Calculated properties

chlorine at the Σ13 (510) symmetric tilt boundary about the [001] axis in fcc copper, boundary loaded with 1.02 solute atoms per nm² | r2SCAN (remark: this method missed its lab check) | most negative segregation energy among the sites, from the most stable site in bulk Cu (negative = attractive) -1.40 eV